Within r²SCAN, Y2Ir5InGa2 (P4/mbm) is found to have a width of hyperbolic range of 0.00 eV and a mean interband ε2 from 800 to 2500 nm of 38. YSc2Ni2 (P4/mbm) was studied in r²SCAN, where its mean Bader charge (Y) equals 0.92 e, its mean Bader charge (Sc) equals 1.39 e and its mean Bader charge (Ni) equals -1.85 e.